Computed values

| Compound | Symmetry | Theory | Formation energy from the elements [eV per atom] |
|---|---|---|---|
| SrPd₃Si₂ | C2/m | r2SCAN | -0.74 |
| La₃AlSe₆ | Cmc2₁ | r2SCAN+rVV10 | -2.01 |
| Sc₂Pd₈Si | Immm | r2SCAN | -0.74 |
| SrGdCuTe₂S | Cmcm | r2SCAN+rVV10 | -1.57 |
| BaAgP | I41md | r2SCAN+rVV10 | -0.86 |
| Pu₇O₁₂ | R3̄ | r2SCAN | -3.53 |
| Y₃Ni₂Zn₄ | C2/m | r2SCAN | -0.40 |
| RhPtZn | Pm | r2SCAN | -0.36 |
| MoMn₄Zn | F4̄3m | r2SCAN | 0.19 |
| Ra2Cd(PO4)(P2O7) | Imm2 | r2SCAN | -2.57 |
| Ba₆Lu₂Mo₃O₁₈ | R3̄m | r2SCAN | -3.02 |
| Hf6CrBi2 | P-62m | r2SCAN | -0.14 |
| SrNi₄Au₈ | I4/mmm | r2SCAN | -0.15 |
| NaReH₂Cl₈ | P1̄ | r2SCAN+rVV10 | -1.00 |
| LiLa₂Rh₄As₃ | P4̄m2 | r2SCAN | -1.03 |
| Nb₂CoSi₂ | C2/m | r2SCAN | -0.67 |
| Na₃MoO₄(IO₃) | P1̄ | r2SCAN | -1.70 |
| K₂Cd₃O₄ | C2/c | r2SCAN | -1.26 |
| C₂H₈B₂F₆LiNO | Cmcm | r2SCAN+rVV10 | -1.60 |
| RbRuF5 | C2/c | r2SCAN | -2.37 |
| AcScPd₂Ga₂ | P3̄m1 | r2SCAN | -0.88 |
| Mn2CrF6 | P42/mnm | r2SCAN+U | -2.85 |
| CaAg₅Al₇ | Imm2 | r2SCAN | -0.15 |
| BaZn2SnGe | I4mm | r2SCAN | -0.43 |